{"formula": "Hg3SeTe2", "sg": "#119", "case": "ε = -2.25% along [100], all other strain components zero", "xc": "Stillinger-Weber (force field)", "remark": "without LO-TO splitting", "ω_max(Γ) [1/cm]": 207}
{"formula": "chalcopyrite CuInTe2", "xc": "HSE06", "remark": "without LO-TO splitting", "ω_max(Γ) [1/cm]": 172}
{"formula": "AlCo4Nb", "sg": "#216", "xc": "HSE06", "remark": "without LO-TO splitting", "ω_max(Γ) [1/cm]": 398}
{"formula": "MoS6Sn2", "sg": "#148", "xc": "r2SCAN+rVV10", "remark": "without LO-TO splitting", "ω_max(Γ) [1/cm]": 347}
{"formula": "InGa2AsSb2", "sg": "P3m1", "case": "-1.5% biaxial strain in the (10-10) plane", "xc": "r²SCAN", "remark": "without LO-TO splitting", "ω_max(Γ) [1/cm]": 228}
{"formula": "ordered Si0.5Ge0.25Sn0.25", "sg": "#8", "case": "uniaxially strained by -1.5% along [010]", "xc": "PBEsol", "remark": "without LO-TO splitting", "ω_max(Γ) [1/cm]": 434}
{"formula": "CuBC4N4", "sg": "P-43m", "case": "+1.2% biaxial strain in the (111) plane", "xc": "N12", "remark": "without LO-TO splitting", "ω_max(Γ) [1/cm]": 2361}
{"formula": "Ag2CdSiSe3Te", "sg": "Cm", "xc": "r²SCAN", "remark": "without LO-TO splitting", "ω_max(Γ) [1/cm]": 400}